Compound; Symmetry; Case; Theory; Result
antifluorite Mg2Sn; -; (331) facet; r²SCAN; surface energy 0.65 J/m²
AcBrS; P63mc; -; r²SCAN+rVV10; magnetic moment 0.00 μB per atom
Ac4AsLiTe4; R-3m; -; r²SCAN; formation energy -1.73 eV per atom
H4Li3Na; Cmmm; -; r²SCAN; volume 9.6 Å³ per atom